Calculated properties

- Fe₅CoPt₂ in I4/mmm, no. 139: SOGGA density of states within about 0.4 eV of the Fermi level 1.148 states/eV per atom, spin polarisation near the Fermi level -30.51 %, largest spin moment on one atom 2.614 μB